* tetragonal Bi2InMg9 (No. 123), (1 1 3) slab, outermost layer Bi2InMg9, subsurface Bi2InMg9: r²SCAN surface energy γ 0.5 J m-2
* cubic TiSiO4 (No. 216), N_O, growth conditions most conducive to defect formation: r2SCAN with HSE06 band edges defect formation enthalpy with the Fermi energy at midgap 2.67 eV
* monoclinic TaInO4, In_Ta: HSE06 transition level ε(0/−) measured from the VBM 1.19 eV, transition level ε(0/−) measured down from the CBM 4.11 eV, transition level ε(−/2−) measured from the VBM 1.46 eV, transition level ε(−/2−) measured down from the CBM 3.84 eV
* monoclinic Zn2Li3SbO6 (No. 12), V_Li, 2a (0, 0, 0): r2SCAN with HSE06 band edges (remark: further charges may be stable) transition level ε(0/−) measured from the VBM 1.04 eV, transition level ε(0/−) measured down from the CBM 3.51 eV
* orthorhombic TiHf3Ba4O12 (No. 38), (1 1 1) slab, outermost layer HfO, subsurface O and, on the other side, outermost layer BaO, subsurface HfO2, BaO and 2 O: r²SCAN mean surface excess energy per unit area 1.42 J m-2, mean direction-averaged surface stress (tensile positive) 1.3 N/m
* HfSiO4 (I41/amd), O vacancy: HSE06 (remark: some electrons of v_O(-3) may be the host's own; shallow levels aren't counted) minimum stable defect charge q -3 e
* tetragonal SnCd2SiP4 (No. 82), C_P: DD-RSH-CAM (remark: further charges may be stable) transition level ε(0/−) measured from the VBM 0.27 eV, transition level ε(0/−) measured down from the CBM 1.70 eV
* orthorhombic Al2NiHo (No. 63), (0 1 0) slab, outermost layer Ho, subsurface 2 Al: r²SCAN direction-averaged surface stress (tensile positive) 0.3 N/m